formula; space group; method; result
CeAuSn; P63mc; r2SCAN; "hole mass (in the ab plane) 0.19 m_e; hole mass (along c) 0.92 m_e"
ThV2O6(SeO3); Pbcm; r2SCAN; "field gradient Vzz (Th) -6.05 ×10²¹ V/m²; field gradient's asymmetry (Th) 0.28; quadrupole coupling size (Th) 455 MHz; highest NQR line (Th) 135 MHz; field gradient Vzz (Se) -34.8 ×10²¹ V/m²; field gradient's asymmetry (Se) 0.14"